DFT results

| Compound | Symmetry | System | Theory | Remark | Defect formation energy [eV] |
|---|---|---|---|---|---|
| PbSnS2 | C2/m | neutral S vacancy (site 3 of 4), 48-atom cell, from the pure elements | DFT (PBEsol) | - | 2.03 |
| Hf3Ta2S3Se7 | P3m1, no. 156 | neutral Se vacancy defect (Vac_Se) (site 7 of 7), 45-site supercell, all Δμ = 0 relative to the elemental phases | optB88-vdW | doubtful: it includes the strain energy of another functional's geometry | 3.77 |
| LaCu2Bi2S2O4 | I4/mmm, no. 139 | neutral Cu on the S site (Cu_S), 33-site supercell, all Δμ = 0 relative to the elemental phases | MS-PBEl | doubtful: it includes the strain energy of another functional's geometry | 1.96 |
| Y2Rh3Si | R-3m, no. 166 | neutral Si vacancy defect (Vac_Si), 24-site supercell, all Δμ = 0 relative to the elemental phases | r2SCAN+D3(BJ) | - | 3.75 |
| Sr2Rh4GeSb3 | P-4m2, no. 115 | neutral Rh on the Sb site (Rh_Sb) (4-fold site), 30-site supercell, all Δμ = 0 relative to the elemental phases | PET-OMAD-S (machine-learned potential) | - | 1.12 |
| LaTiO3 | R-3c, no. 167 | neutral He at an interstitial site (He_i), 30-site supercell, all Δμ = 0 relative to the elemental phases | DFT (r2SCAN) | doubtful | 1.98 |
| HfNbSeTe3 | Pm, no. 6 | neutral Nb on the Te site (Nb_Te) (site 2 of 3), 24-site supercell, all Δμ = 0 relative to the elemental phases | HSE06+D3(BJ) | doubtful: it includes the strain energy of another functional's geometry | 3.43 |
| In3Ga3PSb5 | Pmm2, no. 25 | neutral P on the Sb site (P_Sb) (site 1 of 3), 24-site supercell, all Δμ = 0 relative to the elemental phases | DFT (r2SCAN) | - | -0.21 |